DFT results

wurtzite gallium(III) nitride [P63mc], P-Li pair (P_N–Li_Ga), charge -1, spin 1/2, about C3v symmetry, nucleus: Li with 3 N at 1.95 to 1.96 Å, 1 P at 2.37 Å and 3 Ga at 2.69 Å, part of the defect, 2.37 Å from the atom with the most spin by DD-PBE0 on HSE06 geometries → a_iso(⁷Li) -3.45 MHz, anisotropic ⁷Li hyperfine constant b (A∥ = a + 2b) 2.20 MHz, C_Q(⁷Li) -0.38 MHz, N↑ − N↓ in the atom's Voronoi cell 0.042 electrons